compound & symmetry & system & method & result \\
\hline
Bi$_{2}$TeY$_{3}$ & I4/mmm, #139 & - & r2SCAN & theoretical density 7.29 g/cm^3; formation energy with respect to competing phases 6 meV atom⁻¹; cohesive energy of the solid 4.48 eV atom⁻¹; electronic density of states at the Fermi level N(E$_{F}$) 0.30 per eV per atom \\
Al$_{4}$Mo$_{3}$Si$_{2}$ & C2, #5 & (131)-oriented surface & r2SCAN & surface energy σ 2.11 J/m² \\
Heusler FeRu$_{2}$Si & - & - & r2SCAN & total magnetic moment per atom 1.02 μB/atom \\
MgO$_{4}$Zn$_{3}$ & Cm, #8 & - & a calculation of effective masses (r2SCAN on HSE06's structure, without spin-orbit coupling) & electron DOS mass 0.25 m₀; valence-band DOS effective mass 2.88 m₀; direction-averaged hole mass 2.12 m₀; minimum CB to CB+1 separation ΔE$_{min}$ around the CBM 4.34 eV; electron effective mass in the lightest direction 0.26 m₀; electron effective mass in the heaviest direction 0.26 m₀ \\